Calculated properties

We ran HLE17 on neutral antisite Ag on the Zr sublattice in monoclinic CsRbAg2ZrTe4 [P2, No. 3] (36-atom simulation cell) and found that its total spin moment per cell is 3 μB and its largest single-site spin moment (m_max) is 0.356 μB.